Computed values

According to r2SCAN on HSE06 geometries, a Pd substitutional on Hf (Pd_Hf) in monoclinic hafnium oxide (charge +1, spin 1/2, about C1 symmetry, nucleus: O with 1 Pd at 2.01 Å and 2 Hf at 2.32 to 2.33 Å, with the most spin) has an oxygen-17 quadrupole coupling constant (QCC) of -9.60 MHz and a spin-up minus spin-down electron count in the atom's Voronoi cell of 0.734 electrons.